First-principles data

orthorhombic ordered CaGe0.5Si0.5 (space group Amm2, No. 38) | r²SCAN, from the Fermi surface | average Drude plasma frequency: 2.75 eV